DFT results

rev-vdW-DF2 gives Al(CH3)3 on Al/Co-terminated CoAl(110) (remark: this method missed its lab check on binding energies; some starts fell apart, so it may be short-lived) a harmonic free energy of adsorption at 10 Pa and 200 °C of 0.11 eV, a harmonic free energy of adsorption at 10 Pa and 300 °C of 0.40 eV and a harmonic free energy of adsorption at 10 Pa and 400 °C of 0.69 eV. DFT (PBEsol) predicts that perovskite SrHfO3 with 1 La for Sr and 1 N for O in 8 formula units (lowest arrangement found, stress-free, space group Pm, pseudocubic axes a ≤ b ≤ c, single domain at 0 K and fixed strain) (remark: the same calculation in r2SCAN+rVV10 missed its lab check; the cell is polar, so this may be a frozen ferroelectric's response) has a lowest principal static dielectric constant of 30.0, a middle eigenvalue of the static dielectric tensor of 32.6 and a max. principal static k-value of 33.4. DD-RSH-CAM gives N_i in In4AsP3 (P-43m, cubic) (an ordered alloy) (remark: a lower state may be missing; this method missed its lab check on levels) a free-to-bound emission linewidth at 300 K (electron capture in charge state +1) of 0.30 eV. r2SCAN-D4/SMD//B3LYP-D4 gives the aqueous cleavage of the Si-Si bond of Si(SiH3)(OH)2-SiH3 (a cluster model of silicon) by NH2O⁻ (3 further explicit waters, etchant at 1 mol/L, associative path) (remark: this method missed its lab check) an overall free-energy barrier ΔG‡ (25 °C, largest climb from the reactants or any earlier minimum) of 36.0 kJ/mol and a log10(k_Eyring/s⁻¹) per bond at 25 °C with 1 mol/L etchant of 6.5. rev-vdW-DF2 predicts that the reaction SiH2SiH2* → 2 SiH2* on Si-terminated MnP-type RhSi(011) (axes b < a < c) has a d(Si–Si) at the saddle point for the bond being cleaved of 3.15 Å, a transition-state imaginary-mode wavenumber with immobile slab atoms, sign dropped of 79 1/cm, a Bader charge on the adsorbate in the transition state (net) of 0.67 e and a ΔZPE‡ (forward) of 0.02 eV. r2SCAN-D4//ωB97X-D3(BJ) predicts that the gas-phase abstraction HfCl4 + SiH3 → HfCl3 + SiH3Cl (remark: the same calculation in ωB97M-V missed its lab check on transition metals' reaction enthalpies; strong spin-orbit coupling is left out) has a 298 K reaction enthalpy of 54.3 kJ/mol. rev-vdW-DF2 gives the band of the antisymmetric Ga-N stretch of NH bonded to three Ga (mixed with the skeletal bend at NH bonded to three Ga; skeletal bend at Ga bonded to four N; 11 modes per cell) on GaN(10-10), with one NH2 on each top Ga and one H on each top N (1.0 nm² cell) (remark: less sure, as it couples to atoms that were held) an intensity-weighted band center in the harmonic approximation of 567 1/cm. PBE0-D3(BJ) predicts that the gas-phase reaction SiCl3I → SiCl2I + Cl has a r(Si-Cl), leaving ligand, reactant geometry of 2.028 Å, an overall Wiberg-Mayer bond order between the leaving ligand and the rest of the complex of 0.90, a k_rel (relaxed force constant) of the bond undergoing dissociation of 298 N/m, a Bader charge of the leaving ligand in the reactant of -0.74 e and a vertical electronic dissociation energy (unrelaxed fragments) of 437 kJ/mol. LAK on r2SCAN geometries gives a Ga atom (neighbours O at 1.77, 1.84 and 1.93 Å; nearest metal Ga at 2.82 Å; 1.97 Å from the defect) with the most spin in its sphere at an O vacancy (charge +1; the missing O was bonded to 1 In and 2 Ga; nearest metals Ga at 1.5 Å, Ga at 2.0 Å, In at 2.5 Å, Ga at 3.3 Å and Ga at 3.6 Å) in amorphous In-Ga-O with In:Ga = 1:5 (remark: a learned potential made the glass; this form is never the stable one in HSE06) a s-like net spin within the atom's PAW radius of 0.065 electrons, an α minus β p-electron population in the atom's PAW sphere of 0.091 electrons and a l = 2 spin population in the atom's PAW augmentation sphere of 0.011 electrons. transition-state theory on HSE06-D3(BJ)//r2SCAN+rVV10 gives the reaction [C2H3O2]* + Mo(C6H6)2 → [C2H3O2]Mo(C6H6)* + C6H6 at a full inhibitor layer of acetic acid (bound by AcOH + NH2* → C2H3O2* + NH3; 4.3 per nm²), less one molecule per cell, on amorphous Si3N4 surface with 4.3 NH2 nm⁻² and 4.3 NH nm⁻² (1.16 nm² cell, gas at 10 Pa) (remark: not checked against measurements; a structure isn't fully relaxed; from a constrained structure, not a true saddle; its edge-sharing tetrahedra may be unusually reactive; one patch of a glass that a learned potential made; the separated products may be too high; the slab has a lower form; the true top may be higher; with estimated vibrations) a base-10 logarithm of the per-site net rate in s⁻¹ at 150 °C, assuming no competing reactions of 0.0, a base-10 logarithm of the per-site net rate in s⁻¹ at 250 °C, assuming no competing reactions of 0.0 and a base-10 logarithm of the per-site net rate in s⁻¹ at 350 °C, assuming no competing reactions of -0.1. r2SCAN ΔSCF on r2SCAN+rVV10 geometries predicts that a C atom (in a molecule with no bond to the surface; bonded to 3 H and C) of intact adsorbed Si(nPr)Cl3 on a-SiO2 (4.1 OH/nm²) (coverage 0.69 per nm²) (remark: its lab check passed, but had no case like this; one small patch, and a learned potential made the glass; the surface is metastable, as it has a lower form) has a C 1s core ionization energy (relative to the vacuum level of the surface with no adsorbate, calibrated using one experimental peak) of 289.49 eV. PBEsol on r2SCAN geometries predicts that substitutional Sn on the W site in amorphous WN (mean over sites) (remark: not checked against measurements; a learned potential made the glass; only 2 sites gave a value; sites were chosen for an easy hop of the host's atom) has a binding energy of the solute–V_W pair at neighbouring sites (positive = bound) of 0.50 eV and a vacancy-mechanism activation energy referenced to W self-diffusion, ΔEm − Eb with Eb positive for attraction of -1.40 eV. PBE0-D4//rev-vdW-DF2 predicts that crystalline WOCl4 (chain structure, space group I4, 1 formula unit per primitive cell) (remark: the same calculation in rev-vdW-DF2 missed its lab check on differences between like compounds; melting and decomposition are ignored) has a log10 of the vapor pressure in Pa at 25 °C of -1.6, a log10 of the vapor pressure in Pa at 75 °C of 0.8, a log10 of the vapor pressure in Pa at 125 °C of 2.7, a log10 of the vapor pressure in Pa at 175 °C of 4.1 and a T_subl at p_sat = 1 Torr of 382 K. ωB97M-V/SMD//B3LYP-D4 gives the third transition state in the aqueous cleavage of the Si-O bond of Si(OSiH3)2(OH)-OSiH3 (a cluster model of SiO2) by water (helped by H2PO4⁻) (3 further explicit waters, etchant at 1 mol/L, associative path; at this point: H transfer) a Wiberg bond index of the Si–O bond to the leaving group of 0.41, a central Si atomic charge (IAO) of 1.86 e and a net atomic charge of the leaving O from IAO population analysis of -0.90 e. LAK on r2SCAN geometries gives a Ga atom (bonded to 4 O and 1 H; to 4 O without the defect; 1.82 Å from the defect) at an O vacancy holding two H (charge 0; as two H on metals; the missing O was bonded to 2 Ga and 1 Zn; nearest metals Ga at 1.8 Å, Zn at 1.9 Å, Ga at 2.2 Å, Zn at 3.2 Å and Ga at 3.2 Å) in amorphous Ga-Zn-O with Ga:Zn = 1:1 (remark: such values missed their lab check; a learned potential made the glass) a ⁷¹Ga quadrupole coupling constant (C_Q) of -12.8 MHz. harmonic transition-state theory on RPBE//rev-vdW-DF2 gives the surface reaction CH3CH2CH2CH_ads → CH3CH2CH2C_ads + H_ads on IrAl(110), Al/Ir termination a lg(k_fwd/s⁻¹) at 200 °C of 8.1, a lg(k_fwd/s⁻¹) at 300 °C of 9.0, a lg(k_fwd/s⁻¹) at 400 °C of 9.7 and a log10 of the site-normalized backward rate constant in s⁻¹ at unit coverages, 300 °C of 2.6. LC-ωPBE-D3(BJ)/SMD//B3LYP-D4 predicts that the oxidation of the Ge–Si bond in SiGe (modeled by the cluster Ge(SiH3)(OH)2-SiH3) by H2O2 combined with HF in aqueous solution (3 further explicit waters, etchant at 1 mol/L, its parts already together, multistep oxidation) (remark: this method missed its lab check) has a Gibbs energy of the third intermediate relative to the separated reactants (with the bond broken and nothing in its place, 25 °C) of 27.7 kJ/mol, a Gibbs energy of the fourth intermediate relative to the separated reactants (with the bond broken and nothing in its place, 25 °C) of 35.3 kJ/mol, a Gibbs energy of the fifth transition state relative to the separated reactants (Ge-O forms and O-O breaks, 25 °C) of 96.3 kJ/mol and a ΔG(separated reactants → product complex) at 25 °C of -444.3 kJ/mol. PBE0-D3(BJ)//ωB97X-D3(BJ) predicts that the gas-phase DEA channel YCl2(NCO) + e⁻ → YCl2⁻ + NCO (remark: not checked against measurements) has a thermochemical threshold at 0 K of 3.88 eV. r2SCAN ΔSCF on r2SCAN+rVV10 geometries gives a surface Al atom (bonded to 3 N, and to Cl of the adsorbate; 1.7 Å below the adsorbate-free surface's top heavy atom; one of 2 alike) beside intact adsorbed HfCl4 on AlN(0001), with three F for every four top Al atoms (coverage 1.00 per nm²) (remark: its lab check passed, but had no case like this; the slab has an unscreened polarization field; the slab's own field lowers the top's lines by roughly 0.55 eV against the substrate's; its calibration, in a metal, may not carry over; a bond of the surface opens) an Al 2p3/2 core ionization energy (relative to the vacuum level of the surface with no adsorbate, calibrated using one experimental peak) of 80.36 eV. DD-PBE0 on HSE06 geometries gives C on O's site next to interstitial F in monoclinic HfO2 (P21/c) (charge 0, spin 1/2, on the O site with 3 Hf at a mean 2.08 Å, about C1 symmetry, nucleus: C with 1 O at 1.44 Å and 3 Hf at 2.21 to 2.53 Å, part of the defect and with the most spin) (remark: a lower, rearranged state exists) an isotropic HFCC for ¹³C of 63.2 MHz, a dipolar part of the ¹³C hyperfine interaction, (A∥ − A_iso)/2 of 63.1 MHz and a spin density integrated over the atom's Voronoi cell of 0.676 electrons. HSE06 on r2SCAN+rVV10 geometries predicts that Be-doped rock-salt MgO (4 Be replacing Mg in 16 formula units) (one quasi-random cell, (001) film at +2% biaxial strain, space group P1) (remark: not checked against measurements) has a calculated band gap of 6.3 eV. scalar-relativistic r2SCAN gives an isolated pair of neutral B and F atoms (lowest electronic state found) an energy gap between the two lowest electronic configurations found at 0.3 Å of 0.36 eV, an energy gap between the two lowest electronic configurations found at 0.35 Å of 0.44 eV and an energy gap between the two lowest electronic configurations found at 0.4 Å of 0.91 eV. B2GP-PLYP-D3(BJ)//ωB97X-D3(BJ) gives the gas-phase ion-pair formation e⁻ + V(NEtMe) → V⁻ + NEtMe⁺ (rearranged) + e⁻ (remark: not checked against measurements) a thermochemical threshold at 0 K of 7.62 eV. ωB97M-V/SMD//B3LYP-D4 gives the intermediate in the aqueous cleavage of the Si-Si bond of Si(OH)3-SiH3 (a cluster model of silicon) by HF2⁻ (6 further explicit waters, etchant at 1 mol/L, associative path; at this point: adduct) a Wiberg index of the scissile Si–Si bond to the leaving group of 0.87, a central Si atomic charge (IAO) of 1.55 e, a net atomic charge of the leaving Si from IAO population analysis of 0.27 e and a Wiberg bond index (WBI) for the new Si-F bond of 0.43.